Calculated properties

When N on O's site in amorphous InGaZnO4 of low density (5.53 g/cm³) (at an O site originally bonded to Zn at 1.82 Å, Ga at 1.90 Å, In at 2.21 Å, In at 2.49 Å) is calculated with HISS (remark: a learned potential made the glass; not checked against measurements, and a related check on crystals missed; one site in one model), the reaction energy for filling the oxygen vacancy with ½N2 (charge state 0 → -1, Fermi level at the CBM, negative if favorable) is -0.92 eV and the reaction energy for filling the oxygen vacancy with ½N2 (charge state +2 → -1, Fermi level at the CBM, negative if favorable) is -1.94 eV.